Compound	Symmetry	Case	Functional	Cleavage energy Ecl [J m⁻²]
GeTiO3	R-3, rhombohedral	2D sheet, 1-layer	r2SCAN+rVV10	0.25